First-principles data

- Rh2NiSn (space group #225): DFT-r2SCAN electrons per atom (filled shells, Rh 4d) 8.5, band centre from the Fermi level (filled shells, Rh 4d) -2.78 eV, electrons per atom (filled shells, Ni 3d) 8.7, band centre from the Fermi level (filled shells, Ni 3d) -2.21 eV, electrons per atom (filled shells, Sn 5s) 1.3, band centre from the Fermi level (filled shells, Sn 5s) -8.80 eV
- 1T-platinum disulphide, S vacancy: DD-RSH-CAM transition level above valence band (0/-1) 0.59 eV, transition level below conduction band (0/-1) 0.48 eV
- Y2ScPt4Ga3 (space group #115): DFT-r2SCAN universal anisotropy index 1.9
- VFeNi14 (space group #123): r²SCAN+SOC orbital moments (spins along c, V) -0.020 μB, orbital moments (spins along c, Fe) 0.053 μB, orbital moments (spins along a, Fe) 0.050 μB
- Ni6AgAl (space group P4/mmm): r²SCAN+SOC magnetic anisotropy constant 0.49 MJ/m³, magnetic anisotropy energy 0.047 meV per magnetic atom, magnetic anisotropy field 3.4 T, magnetic hardness parameter 2.17, bound on the energy product 26 kJ/m³
- skutterudite CeFe4P12, at 600 K: DFT-r2SCAN frequency below which heat is carried in 100 nm grains (50%) 172 cm-1, frequency below which heat is carried in 100 nm grains (90%) 285 cm-1
- YPtSn (space group #62): DFT-r2SCAN field gradient's asymmetry (Y) 0.05, field gradient Vzz (Pt) 10.7 ×10²¹ V/m², field gradient's asymmetry (Pt) 0.39
- ordered Hf0.25Zr0.75O2 (space group #121), Nb substituting for Zr, site 4d at 0 0.5 0.25, in the growth that favours it most: r²SCAN with HSE06 band edges formation energy with Fermi level at valence band top (charge +1) -3.78 eV, formation energy with Fermi level at valence band top (charge 0) 0.47 eV, formation energy with Fermi level at valence band top (charge -1) 5.13 eV
- Rb2As3 (space group Fmmm), electrons: HSE06+SOC Seebeck coefficient at 900 K (doping 1e+18 per cm³) -155 μV/K, Seebeck coefficient at 900 K (doping 1e+19 per cm³) -560 μV/K, Seebeck coefficient at 900 K (doping 1e+20 per cm³) -380 μV/K, Seebeck coefficient at 900 K (doping 1e+21 per cm³) -194 μV/K
- Sc4Co2RuSn (space group #166): r²SCAN+SOC orbital moments (spins along c, Ru) 0.013 μB, orbital moments (spins along a, Ru) 0.016 μB
- CdAlSbTe (space group #160), Si substituting for Al: DD-RSH-CAM transition level below conduction band (0/-1) 0.25 eV
- BaPtAuSn2 (space group P4/nmm), 197Au Mössbauer spectrum: DFT-r2SCAN quadrupole splitting (Au) -0.21 mm/s, field gradient Vzz (Au) -1.93 ×10²¹ V/m², field gradient's asymmetry (Au) 0.00
- CoAuTe2 (space group #166), recoil-free γ-ray resonance absorption by gold-197: DFT-r2SCAN quadrupole splitting (Au) -4.33 mm/s, field gradient Vzz (Au) -40.8 ×10²¹ V/m², field gradient's asymmetry (Au) 0.00
- Ca(111) deposited on ZrC(110) (rock salt structure): r²SCAN+rVV10 work of separation 2.39 J/m², work of adhesion (at most twice the metal's surface energy) 1.12 J/m², contact angle 0 degrees
- LiBaUTe3 (space group #63): DFT-HSE06 calculated band gap 0.23 eV
- Co5B2P (space group #140): DFT-r2SCAN width of hyperbolic range 0.00 eV
- Ti2MnCo (space group #225): DFT-r2SCAN mean spins by Hirshfeld partitioning (Co) 0.81 μB
- chalcopyrite silver gallium disulfide, antisite Ga on the S sublattice: r²SCAN with HSE06 band edges (remark: further charges may be stable) transition level above valence band (+3/+1) 0.27 eV
- NiPd2Cu (space group #166): r²SCAN+SOC magnetic anisotropy constant 0.14 MJ/m³, magnetic anisotropy energy 0.047 meV per magnetic atom, magnetic anisotropy field 1.3 T
- hexagonal Laves phase HfAl2, hole transport: HSE06+SOC Seebeck coefficient at 300 K (doping 1e+20 per cm³) -5 μV/K
- Fr2CoCl6 (space group #225): r²SCAN+U+rVV10 field gradient Vzz (Cl) 24.7 ×10²¹ V/m², field gradient's asymmetry (Cl) 0.07, quadrupole coupling size (Cl) 48.8 MHz, highest NQR line (Cl) 24.4 MHz
- MoCo8 (space group #139): r²SCAN+SOC orbital moments (spins along c, Mo) 0.016 μB, orbital moments (spins along a, Mo) 0.025 μB
- Ba2CaBi2 (space group Cmc21), electrons: HSE06+SOC Seebeck coefficient at 600 K (doping 1e+18 per cm³) -479 μV/K, Seebeck coefficient at 600 K (doping 1e+19 per cm³) -286 μV/K, Seebeck coefficient at 600 K (doping 1e+20 per cm³) -125 μV/K, Seebeck coefficient at 600 K (doping 1e+21 per cm³) -61 μV/K
- AcGaIrO6 (space group #149): DFT-r2SCAN calculated least direct gap 0.64 eV, calculated band gap with spin-orbit coupling 0.50 eV